{"formula": "Ga5Ge", "sg": "Cmmm", "case": "(010) surface, 11.9 Å film", "xc": "vdW-DF3-opt2", "remark": "doubtful: it includes the strain energy of another functional's geometry", "γ_surf [J/m²]": 0.61}
{"formula": "Ag1 In8", "sg": "I4/mmm", "xc": "r2SCAN+SOC", "formation enthalpy [eV/atom]": 0.02}
{"formula": "Ti2W7", "sg": "P-3m1", "case": "Ta substituting for W (next to 4 Ti and 10 W), 1 in 28", "xc": "r2SCAN", "energy of substitution [eV]": 0.12}
{"formula": "CsInBiH", "sg": "P3m1", "xc": "r2SCAN", "remark": "doubtful: the gap is so narrow that the bands may be inverted", "CBM effective mass [m_0]": 0.03}
{"formula": "(11-20)-oriented C1 Cr2 Ga1 surface", "sg": "R-3m", "case": "8.5 Å film", "xc": "HSE06", "theoretical band gap Eg [eV]": 0.00, "experimental value": "bulk C1 Cr2 Ga1 (Cr2AlC type, P63/mmc): band gap = 0 eV (a metal, no gap)"}
{"formula": "O7 V2 Y2", "sg": "C2/m", "case": "S(O) (site 3 of 3), 1 in 21", "xc": "r2SCAN+D3(BJ)-ATM", "remark": "doubtful: the cells may differ in a second way, such as a distortion that only some of them made, so their differences needn't come from the stated change", "energy of substitution [eV]": 3.03}
{"formula": "(110)-oriented C1 Ta1 Zr1 surface", "sg": "C2/m", "case": "6.1 Å film", "xc": "r2SCAN+SOC", "density of electronic states g(E) within roughly 0.2 eV on either side of the Fermi level [states/eV per atom]": 0.855}
{"formula": "S4 Se3 Si1 Y8", "sg": "R-3m", "case": "I(Se), 1 in 6", "xc": "r2SCAN", "lattice parameter a [Å]": 8.062, "cell length c [Å]": 19.72, "average distance from the dopant site to its 6 nearest neighbors [Å]": 3.117, "relative change in volume per atom [%]": 1.608}
{"formula": "Rh2O3(II)-type Al2O3", "case": "Ce(Al), 1 in 16", "xc": "HSE06", "theoretical largest gap near EF [eV]": 3.447, "theoretical energy gap between occupied and unoccupied states [eV]": 3.064, "net μ_spin per cell [Bohr magnetons]": 1, "highest spin moment of any atom [Bohr magnetons]": 0.900, "experimental value": "undoped Al2O3 (sapphire, R-3c): band gap = 8.86 eV (perpendicular orientation)"}
{"formula": "(010)-oriented Ba1 Rh2 Si2 surface", "sg": "P21/c", "case": "13.3 Å film", "xc": "r2SCAN", "avg. NN distance rNN [Å]": 2.497, "height difference between the highest and lowest nuclei in the film [Å]": 12.19, "shortest interatomic contact [Å]": 2.250}
{"formula": "Cd5 S2 Se3", "sg": "Cm", "case": "neutral V(S) (site 2 of 2), 30-atom cell", "xc": "PBEsol", "theoretical largest gap near EF [eV]": 0.815, "theoretical energy gap between occupied and unoccupied states [eV]": 0.815}
{"formula": "(100)-oriented Ni2 Si2 Yb1 surface", "sg": "I4/mmm", "case": "7.8 Å film", "xc": "r2SCAN", "avg. NN distance rNN [Å]": 2.370, "height difference between the highest and lowest nuclei in the film [Å]": 6.102, "shortest interatomic contact [Å]": 2.211}
{"formula": "(001)-oriented C3 Hf2 Nb1 surface", "sg": "I4/mmm", "case": "20.4 Å film", "xc": "MVS", "theoretical band gap Eg [eV]": 0.00}
{"formula": "Al3 As2 P1", "sg": "I-4m2", "xc": "MACE-MPA-0 (machine-learned potential)", "volume [Å3/atom]": 22.4}
{"formula": "Nb2Au3", "sg": "I4/mmm", "xc": "PBEsol", "remark": "without LO-TO splitting", "top zone-centre optical mode [1/cm]": 204}
{"formula": "(010)-oriented Cd1 Cs1 Li1 O2 surface", "sg": "P-1", "case": "5.6 Å film", "xc": "SevenNet-l3i5 (machine-learned potential)", "γ_surf [J/m²]": 0.39}
{"formula": "BaPb2Zr3O9", "sg": "C2", "xc": "optB86b-vdW", "theoretical band gap Eg [eV]": 3.61}
{"formula": "Ca1 Mg5 Se6", "sg": "C2/m", "case": "neutral Ca(Mg) (site 2 of 3), 36-atom cell", "xc": "GW (G0W0@PBE)", "theoretical largest gap near EF [eV]": 3.353, "theoretical energy gap between occupied and unoccupied states [eV]": 3.353}
{"formula": "Bi1 S8 Sb3", "sg": "Cm", "xc": "rev-vdW-DF2", "theoretical band gap Eg [eV]": 0.93}
{"formula": "Ba5 Ca1", "sg": "Amm2", "xc": "PBEsol", "volume [Å3/atom]": 54.4}
{"formula": "Ca1 La4 Te5", "sg": "I4/mmm", "case": "neutral La(Ca), 50-atom cell", "xc": "MS-PBEl", "density of electronic states g(E) within roughly 0.4 eV on either side of the Fermi level [states/eV per atom]": 0.593}
{"formula": "Hf2Ru6B", "sg": "Fm-3m", "xc": "r2SCAN", "lattice parameter a [Å]": 8.000}
{"formula": "O2 Se3 Y4", "sg": "C2/m", "case": "Te(Se) (6-fold site), 1 in 9", "xc": "r2SCAN", "energy of substitution [eV]": 1.60}
{"formula": "Rb2NaP", "sg": "P63/mmc", "xc": "PBEsol", "CBM effective mass [m_0]": 0.12}